[r2SCAN+rVV10+SOC] Sc₂Te₃ (0 0 1) (space group #70), 6.1 Å thin film (remark: doubtful: it includes the strain energy of another functional's geometry): surface energy per unit area = 0.55 J m-2
[r²SCAN] SrRu₂Ge₂ (1 0 0) (space group #139), 8.6 Å thin film: surface energy per unit area = 1.70 J m-2
[PBEsol] CaMgTi₂O₆ (space group #146), point defect V_O⁰ (4-fold site), 40-atom supercell, referenced to the pure elements: defect formation enthalpy ΔHf = 5.75 eV
[SevenNet-0 (machine-learned potential)] NiCuAl₃ (space group #160) (remark: without LO-TO splitting): highest-frequency Γ mode without LO–TO splitting = 372 cm^-1